First-principles data

## rhombohedral strontium calcium bromide SrCaBr2 in R-3m, under uniaxial strain of -3% in the [1-100] direction
PET-OMat-S (machine-learned potential) results
lowest Γ-point phonon frequency excluding acoustic modes (imaginary reported as negative): 31.30 cm⁻¹

## tetragonal cesium sodium tantalum selenide Cs2NaTaSe4 in I-42m
r2SCAN results
lowest Γ-point phonon frequency excluding acoustic modes (imaginary reported as negative): 31.45 cm⁻¹
average high-frequency dielectric constant: 3.923
directionally averaged long-wavelength refractive index: 1.981
n_e − n_o: -0.013